Computed values

Crystal & Space group & Functional & Mean separation ⟨d⟩ between platinum and its 7 closest neighbors [Å] \\
\hline
PdPt3Al3Ge & P1 & PBEsol & 2.615 \\